Calculated properties

Compound & System & Method & Remark & Result \\
\hline
amorphous SiO2 slab with an areal density of 4.1 OH per nm² & etch step (*O)SiF3 + HF(g) + NH3(g) → *OH + NH3(g) + SiF4(g) (HF breaking the last Si-O back bond, with NH3 as the proton's relay; once the site has reacted with 2 HF), one Si at the site coordinated before the step to F at 1.56, 1.57 and 1.57 Å and O at 1.60 Å, 1.45 nm² simulation cell & transition-state theory on r2SCAN+rVV10 & this method missed its lab check on barriers; one patch of a glass that a learned potential made; one site of one small amorphous model; the products lie above the transition state; the surface is metastable, as it has a lower form & log10 of the first-order rate constant in s⁻¹ for barrier crossing from an intermediate at 25 °C 4.8; log10 of the first-order rate constant in s⁻¹ for barrier crossing from an intermediate at 250 °C 8.6; log10 of the first-order rate constant in s⁻¹ for barrier crossing from an intermediate at 600 °C 10.6 \\
a-InGaZnO4 model prepared by cooling at 270 K/ps & Ga atom (neighbours O at 1.83, 1.87, 1.89 and 1.91 Å; nearest metal In at 2.79 Å; 3.52 Å from the defect) at interstitial H (charge +1; as a hydroxyl; nearest metals In at 2.7 Å, Zn at 2.8 Å, In at 2.8 Å, In at 3.1 Å and In at 3.1 Å) & LAK ΔSCF on r2SCAN geometries & not checked against measurements; a learned potential made the glass; includes a lasting rearrangement of the glass; without the cell's charged background, about 0.2 eV higher per unit of positive charge & Ga 2p core-level shift (CLS) from the mean Ga binding energy in the pristine film 0.62 eV \\